DFT results

When a Ga vacancy near the interface of Al2SiO5 on GaN(0001) (1.5 Å into the GaN from interface 2, the N face, (000-1), of GaN against Al2SiO5, at a site bonded to 4 N) is calculated with HISS (remark: one site in one model; the defect moves or rebonds away from this site; includes a wider rearrangement of the stack; not converged with the cell's size; the same calculation in HSE06 missed its lab check), the +4/+3 CTL relative to the GaN VBM is 0.97 eV and the +3/+2 CTL relative to the GaN VBM is 1.64 eV.
When a hydroxyl's H at interstitial H (charge +1) in amorphous In-Ga-O with In:Ga = 1:1 is calculated with r2SCAN (remark: such values missed their lab check, which had only other elements; a learned potential made the glass; some sites include a lasting rearrangement of the glass), the size of the quadrupole coupling C_Q of ²H, mean over the 5 sites where its O is bonded to 3 In is 0.233 MHz and the arithmetic mean of the ²H C_Q magnitudes at the 9 sites where the O carrying the H is bound to 1 In and 1 Ga is 0.212 MHz.
When a Zn atom (in C2H5Zn; bonded to C, and to 2 O of the surface) of the adsorbed product of the step O-H* + ZnEt2 → O-ZnEt* + C2H6 on a-Al2O3 (7.2 OH/nm²) (coverage 0.90 per nm²) is calculated with r2SCAN on r2SCAN+rVV10 geometries (remark: one small patch, and a learned potential made the glass; the surface is metastable, as it has a lower form; the product may have lower forms), the Zn Bader charge (ground state) is 1.01 e, the Zn Bader charge (core-hole state, incl. hole charge) is 1.58 e and the core-hole-induced increase in the adsorbate's Bader electron count (overestimates CT) is 0.21.
We ran PBEsol on r2SCAN geometries on Fe hopping between interstitial positions in titanium silicon carbide (P63/mmc, #194) and found that its m_Fe, lowest-energy state is 0 μ_B.
When the reactant complex (RC) of the protolysis Ga(CH3)F2(g) + HF(g) → GaF3(g) + CH4(g) (singlet) is calculated with ωB97X-D3(BJ), the H–C separation for the bond created by the reaction is 3.60 Å and the Mayer bond order of the H–C bond formed in the reaction is 0.00.
When a substitutional W impurity at the Hf site in ferroelectric orthorhombic hafnium oxide (net spin 0 μB at charge +2 and 1 μB at charge +1) is calculated with DD-r2SCAN, the double donor level (2+/+) above Ev is 3.30 eV and the double donor level (2+/+) below Ec is 3.57 eV.
We ran r2SCAN-D4//ωB97X-D3(BJ) on the gas-phase ligand exchange GeH3Cl + BH3 → GeH4 + BH2Cl (remark: not checked against measurements) and found that its H(products) − H(reactants) at 298 K is -38.0 kJ/mol.
When the band of the twist of CH2 bonded to C and O (mixed with the rock of CH3 bonded to C; 3 modes per cell) at the reacting site after the step O-H* + Hf(OEt)4 → O-Hf(OEt)3* + EtOH on α-cristobalite SiO2(101) with 4.9 single silanols per nm² (1.6 nm² cell) is calculated with PBEsol (remark: not checked against measurements; the product may have lower forms), the IR band intensity per simulation cell (electric field along the surface normal) is 0.8 km/mol.
We ran r2SCAN ΔSCF on HSE06 geometries on an O atom (bonded to 3 Al at 1.79 to 1.98 Å; 2.0 Å from the defect's centre; 2.5 Å into the amorphous Al2O3 from the interface) at an O vacancy (charge +2; 3.8 Å into the amorphous Al2O3 from the interface) in a stack of Al2O3/Si(001) stack (remark: atoms' shifts narrowly missed their lab check; one small model of the interface; includes a wider rearrangement of the stack; an unsure alignment) and found that its O 1s binding energy shift relative to the average inside the defect-free amorphous Al2O3 is 0.49 eV.
We ran RPBE//rev-vdW-DF2 on Ru(acac)3* → Ru(CH3C(O)CHC(CH2)O)(acac)2* + H* on Ru(10-11) (acac: acetylacetonate) (remark: close to its periodic image, so may depend on the cell's size) and found that its reaction barrier measured from the adsorbed reactant is 0.13 eV and its apparent activation energy relative to the gas-phase reactant is -0.63 eV.
We ran TASK on interstitial O near the interface of HfO2/SiO2 on Si(001) (0.8 Å into the Si from interface 1, the upper (001) face of Si against SiO2, bonded to 2 Si at charge 0, bonded to 2 Si at charge -2) (remark: one site in one model; shallow levels aren't counted; the defect moves or rebonds away from this site; its depth differs with its charge) and found that its stable charge state at the Si VBM is 0.00 e and its stable defect charge at the n-type limit of the Si gap (EF = E_CBM) is -2 e.
We ran r2SCAN+rVV10 with HSE06 band edges on a Ti interstitial defect in ordered AlSb0.5As0.5 (P-4m2, #115) (an ordered alloy) (remark: a lower state may be missing; spin-orbit coupling matters here, and is left out; less sure for a partly filled d or f shell) and found that its double donor level (2+/+) above Ev is 0.46 eV and its double donor level (2+/+) below Ec is 0.87 eV.